Calculated properties

| compound | space group | system | method | remark | result |
|---|---|---|---|---|---|
| Nb3Ag | Fm-3m, No. 225 | - | DFT-LDA | - | DOS near E_F (about ±0.4 eV) 0.968 states/eV per atom; arithmetic mean of the Voigt and Reuss shear moduli 39.36 GPa; Young's modulus E in the Hill approximation 110.5 GPa; mixing energy relative to Nb and Ag in the Im-3m structure 253.7 meV per atom; ν_VRH 0.404; longitudinal wave velocity of the polycrystalline aggregate 5.103 km s⁻¹ |
| Nb5In2 | C2/m, No. 12 | (100) surface plane, 9.9-Å-thick slab | r²SCAN+SOC | doubtful: it includes the strain energy of another functional's geometry | surface energy 2.0 J/m² |